Computed values

Formula & Case & Functional & Remark & In 3d BE shift vs. mean In BE of the defect-free film [eV] \\
\hline
amorphous InGaZnO$_{4}$ quenched at 3 K/ps & In atom (with a share of the trapped electrons; neighbours O at 2.09, 2.31, 2.35 and 2.45 Å; nearest metal Ga at 2.82 Å; 1.87 Å from the defect) at an O vacancy (charge 0; the missing O was bonded to 1 In and 2 Ga; nearest metals Ga at 1.7 Å, In at 1.9 Å, Ga at 2.4 Å, In at 3.3 Å and Ga at 3.4 Å) & r2SCAN ΔSCF & not checked against measurements; a learned potential made the glass & 0.00 \\